Simulation summary

silicon-I, complex of substitutional N and substitutional Sn, charge 0, spin 1/2, about C3v symmetry, nucleus: Si with 4 Si at 2.35 to 2.37 Å, 7.63 Å from the atom with the most spin, mean of 3 alike / PBEsol on HSE06 geometries (remark: rough, as it's sensitive to the k-mesh; the isotropic part lacks core polarization) / isotropic ²⁹Si hyperfine parameter A_iso: -12.9 MHz / anisotropic ²⁹Si hyperfine constant b (A∥ = a + 2b): -0.50 MHz